[TASK] an O vacancy with added F near the interface of monoclinic HfO2(001) on amorphous SiO2, 5.9 Å into the monoclinic HfO2 from interface 1 (remark: one site in one model; shallow levels aren't counted): stable charge with the Fermi level at the VBM of monoclinic HfO2 = 1 e, stable charge with the Fermi level at the CBM of monoclinic HfO2 = -1 e